DFT results

compound; symmetry; functional; volume [Å³ per atom]
KNaAu2S2; Amm2; DFT-r2SCAN; 25.6
PbSn3Se4; Cmmm; optB88-vdW; 29.2
WMoRu; P4/nmm; DFT-PBEsol; 15.1
Ba2GaO3Br; P4/nmm; DFT-r2SCAN; 19.0